DFT results

| Crystal | Symmetry | Case | Theory | Remark | Result |
|---|---|---|---|---|---|
| amorphous Ga-Zn mixed oxide with a molar Ga-to-Zn ratio of 1:5 | - | O atom (neighbours Ga at 1.92 Å (which has 5 O), Zn at 1.95 Å (4 O), Zn at 2.02 Å (4 O), Zn at 2.15 Å (5 O)), defect-free, quenched sample 1 | r2SCAN ΔSCF | not checked against measurements; a learned potential made the glass | core-level O 1s binding-energy shift (relative to its element's mean in the defect-free film) 0.13 eV |
| non-crystalline HfO₂ with 6.7 surface OH groups per square nanometer | - | reaction [C6H6N]* + HfCp2Me2 → Me* + [C6H6N]Hf(C5H5)2Me (HfCp2Me2 = bis(cyclopentadienyl)dimethylhafnium) at a full inhibitor layer of aniline (bound by aniline + OH* → C6H6N* + H2O; 4.2 per nm²), 1.19 nm² cell, gas at 10 Pa | transition-state theory on HSE06-D3(BJ)//r2SCAN+rVV10 | not checked against measurements; one patch of a glass that a learned potential made; with estimated vibrations | Arrhenius activation energy of the reaction from the adsorbed state (250 °C) 2.43 eV; log10 of the rate constant of the reaction from the adsorbed state in s⁻¹ (250 °C) -12.1; log10 of the reverse rate constant in s⁻¹ (250 °C) -9.8; Arrhenius activation energy of desorption of the gaseous product (250 °C) 1.02 eV; log10 of the rate constant of desorption of the gaseous product in s⁻¹ (250 °C) 9.9; log10 of the reaction probability per collision (250 °C) -24.1 |
| CH₃CH(O)CH₂NCH(ads) → CH₃CH(O)CH₂NC(ads) + H(ads) on Ni-terminated δ-Ni₂Si(100) (axes b < a < c) | - | - | optB88-vdW//rev-vdW-DF2 | the same calculation in rev-vdW-DF2 missed its lab check | activation barrier from the adsorbed reactant 1.07 eV |
| amorphous Ga-Zn oxide (Ga:Zn = 1:2) | - | O atom (bonded to 2 Ga and 2 Zn; 2.68 Å from the defect) at interstitial H (charge -1; as H on metal; nearest metals Zn at 1.6 Å, Zn at 1.8 Å, Ga at 2.8 Å, Ga at 2.9 Å and Ga at 3.1 Å) | r²SCAN | such values missed their lab check; a learned potential made the glass; usually not the lowest form at this charge | quadrupole coupling C_Q of ¹⁷O 2.58 MHz; field-gradient asymmetry η 0.39 |
| the gas-phase dissociative ionization e⁻ + B(CF3)3 → B(CF3)2⁺ (rearranged) + CF3 + 2 e⁻ | - | - | ωB97M-V//ωB97X-D3(BJ) | not checked against measurements | thermochemical threshold energy at 0 K 9.94 eV |
| gas-phase reaction AlBr2 → AlBr + Br | - | - | a collision-limit estimate on ωB97M(2)//PBE0-D3(BJ) | not checked against measurements | log10 of an upper bound on the high-pressure rate constant in s⁻¹ (200 °C) -9.2; log10 of an upper bound on the high-pressure rate constant in s⁻¹ (300 °C) -5.0; log10 of an upper bound on the high-pressure rate constant in s⁻¹ (400 °C) -2.0 |
| wz-AlN:Zn,Zr with 16.7% Zn and 16.7% Zr as percentages of all cation sites | - | stress-free, one quasi-random Al32Zn8Zr8N48 cell | r2SCAN+rVV10 | - | volume per cation site 22.73 Å³; c/a ratio 1.571; mean internal parameter u 0.3875 |
| gas-phase ion-pair process e⁻ + Hf(SH)₄ → Hf(SH)₃⁺ + SH⁻ + e⁻ | - | - | r2SCAN-D4//ωB97X-D3(BJ) | not checked against measurements | thermochemical threshold energy at 0 K 8.83 eV |
| Mo((CH3)3CN)2(CH3NCH2)(N(CH3)2) adsorbed on Si-terminated hexagonal MoSi2(10-11) | - | - | r2SCAN+rVV10//rev-vdW-DF2 | the same calculation in rev-vdW-DF2 missed its lab check | formation energy (against Mo(s), CH4(g), NH3(g) and H2(g)) 9.10 eV |
| aqueous cleavage of the Si-Si bond of Si(OH)3-SiH2CH3 (a cluster model of carbon-doped silicon) by OH⁻ | - | 3 further explicit waters, etchant at 1 mol/L, associative path | r2SCAN-D4/SMD//B3LYP-D4 | this method missed its lab check | Gibbs energy of the reactant complex relative to the separated reactants (25 °C) -15.9 kJ/mol; Gibbs energy of the first transition state relative to the separated reactants (Si-O forms, 25 °C) 30.0 kJ/mol; Gibbs energy of the intermediate relative to the separated reactants (adduct, 25 °C) 21.0 kJ/mol; Gibbs energy of the second transition state relative to the separated reactants (Si-Si breaks and H transfer, 25 °C) 42.6 kJ/mol; Gibbs energy of the product complex relative to the separated reactants (25 °C) -123.5 kJ/mol |
| the reaction AlH(CH3)2Cl* → AlH(CH3)Cl* + CH3* on Al-terminated Al3Ti(110) | - | - | rev-vdW-DF2 | this method puts whole depositions too far uphill | reaction energy (each species adsorbed separately) -0.06 eV |
| Ga1 In1 O4 Zn1 | P2/m, no. 10 | vanadium atom occupying a Ga lattice site, with its cations ordered, net spin 1 μB at charge +1 and 2 μB at charge 0 | HSE06 | the carrier changes its orbital on the way; from an extrapolated curve; such barriers missed their lab check, and real ones can be far lower | classical capture barrier from the configuration-coordinate curves (hole capture at charge 0) 0.30 eV |